Computed values

Q: What does DFT (r2SCAN) give for Sn3Ge2C3 (space group R3m, rhombohedral)?
A: The mean atomic volume is 17.7 Å³/atom.

Task: estimate the PET-OMat-S (machine-learned potential) result for Zr2Cu3Al (space group Fmmm, orthorhombic).
Answer: mean atomic volume 16.0 Å³/atom

Q: What does DFT (PBEsol) give for PdTl2Cl6 (space group Fm-3m, cubic)?
A: The mean atomic volume is 24.8 Å³/atom.

Q: What does DFT (r2SCAN) give for CuAg3Zn2Sn2S8 (space group P1)?
A: The mean atomic volume is 22.3 Å³/atom.

Q: What does DFT (PBEsol) give for Cs2HfBr5I (space group I4mm, tetragonal)?
A: The mean atomic volume is 36.4 Å³/atom.

Task: estimate the r²SCAN+D3(BJ) result for HfTiZr2Se2Te6 (space group P1).
Answer: mean atomic volume 28.7 Å³/atom

Q: What does SevenNet-l3i5 (machine-learned potential) give for FeIr2Pd (space group R-3m, rhombohedral)?
A: The mean atomic volume is 14.0 Å³/atom.

Task: estimate the MACE-MPA-0 (machine-learned potential) result for Hf2PtNiSi2 (space group R3m, rhombohedral).
Answer: mean atomic volume 17.4 Å³/atom